Task: estimate the RPBE ΔSCF on r2SCAN+rVV10 geometries result for a surface Si atom (bonded to 2 Si and 4 Ti, and to Si of the adsorbate; level with the adsorbate-free surface's top heavy atom) beside intact adsorbed Si2H6 on bare C54-TiSi2(001) (coverage 0.64 per nm²) (remark: its lab check passed, but had no case like this; the thin slab distorts; the surface is metastable, as it has a lower form; partly dissociated, with a bond stretched by over 18%; at best metastable, as a reacted form is lower).
Answer: core-level Si 2p3/2 binding energy (from the Fermi level, calibrated to one measured line) 99.14 eV and core-level Si 2p3/2 binding-energy shift (relative to the substrate's own line) 0.06 eV

Task: estimate the r2SCAN ΔSCF on r2SCAN+rVV10 geometries result for a surface Si atom (bonded to 3 Si, and to C of the adsorbate; 0.1 Å above the adsorbate-free surface's top heavy atom) beside reacted C2H4 (turned into C2H5 (with H from the slab, on Si)) on H-capped Si(111) with H bonded 1:1 to the top-layer Si atoms (surface concentration Γ = 0.87 nm⁻²) (remark: other products may be lower).
Answer: core-level Si 2p3/2 binding energy (from the vacuum level of the adsorbate-free surface, calibrated to one measured line) 104.10 eV, core-level Si 2p3/2 binding-energy shift (relative to the substrate's own line) 0.11 eV, initial-state part of the Si 2p3/2 shift (relative to the substrate's own line) -0.12 eV and final-state (screening) part of the Si 2p3/2 shift (relative to the substrate's own line) 0.23 eV

Task: estimate the RPBE ΔSCF on r2SCAN+rVV10 geometries result for a Si atom (in ClSi; bonded to Cl, and to 3 Ir of the surface) of reacted SiH3Cl (split into ClSi (on Ir) and 3 × H (on Ir)) on uncovered (111) face of iridium (surface concentration Γ = 0.98 nm⁻²) (remark: its lab check passed, but had no case like this; other products may be lower).
Answer: core-level Si 2p3/2 binding energy (from the Fermi level, calibrated to one measured line) 100.35 eV

Q: What does RPBE ΔSCF on r2SCAN+rVV10 geometries give for a Si atom (in F3Si; bonded to 3 F, and to Si of the surface) of reacted SiF4 (split into F3Si (on Si) and F (on Si)) on NiSi(010) (clean surface, Pnma indexing, b = shortest axis) (surface concentration Γ = 0.89 nm⁻²) (remark: its lab check passed, but had no case like this; the thin slab distorts; the surface is metastable, as it has a lower form; other products may be lower)?
A: The core-level Si 2p3/2 binding energy (from the Fermi level, calibrated to one measured line) is 102.17 eV and the core-level Si 2p3/2 binding-energy shift (relative to the substrate's own line) is 2.49 eV.

Q: What does r2SCAN ΔSCF on r2SCAN+rVV10 geometries give for a Si atom (in H4NSi3; bonded to H and N, and to 2 Ru and 2 Al of the surface) of reacted trisilylamine (split into H4NSi3 (on Al and Ru) and 5 × H (on Ru)) on bare RuAl(110) (coverage 1.00 per nm²) (remark: its lab check passed, but had no case like this; other products may be lower)?
A: The core-level Si 2p3/2 binding energy (from the Fermi level, calibrated to one measured line) is 99.44 eV.

Task: estimate the r2SCAN ΔSCF on r2SCAN+rVV10 geometries result for a surface Si atom (bonded to 3 N, and to N of the adsorbate; 0.2 Å below the adsorbate-free surface's top heavy atom) beside intact adsorbed SiMe3(NMe2) on bare (0001)-oriented β-Si<sub>3</sub>N<sub>4</sub> surface (surface concentration Γ = 0.67 nm⁻²) (remark: its lab check passed, but had no case like this; the surface is metastable, as it has a lower form; at best metastable, as a reacted form is lower).
Answer: core-level Si 2p3/2 binding energy (from the vacuum level of the adsorbate-free surface, calibrated to one measured line) 106.91 eV, core-level Si 2p3/2 binding-energy shift (relative to the substrate's own line) 0.10 eV, initial-state part of the Si 2p3/2 shift (relative to the substrate's own line) 0.16 eV and final-state (screening) part of the Si 2p3/2 shift (relative to the substrate's own line) -0.06 eV

Task: estimate the r2SCAN ΔSCF on r2SCAN+rVV10 geometries result for a Si atom (in C2H8NSi; bonded to 2 H and N, and to O of the surface) of the adsorbed product of the step O-SiH2(NEt2)* → O-SiH2(NHEt)* + CH2=CH2 (earlier: SiH2(NEt2)2 binds at O-H and loses NEt2 as HNEt2) on α-cristobalite SiO2(101) with 4.9 single silanols per nm² (coverage 0.61 per nm²) (remark: its lab check passed, but had no case like this; the product may have lower forms).
Answer: core-level Si 2p3/2 binding energy (from the vacuum level of the adsorbate-free surface, calibrated to one measured line) 107.49 eV, core-level Si 2p3/2 binding-energy shift (relative to the substrate's own line) -1.15 eV, initial-state part of the Si 2p3/2 shift (relative to the substrate's own line) -1.09 eV and final-state (screening) part of the Si 2p3/2 shift (relative to the substrate's own line) -0.06 eV

Q: What does HSE06 ΔSCF on r2SCAN+rVV10 geometries give for a Si atom (bonded to 3 H and N; one of 3 alike) of gaseous trisilylamine (SiH3(NSi2H6)) (free molecule)?
A: The core-level Si 2p3/2 binding energy (from the vacuum level, calibrated to one measured line) is 107.15 eV and the core-level Si 2p3/2 binding-energy shift (relative to Si bonded to 4 H in gaseous SiH4) is 0.05 eV.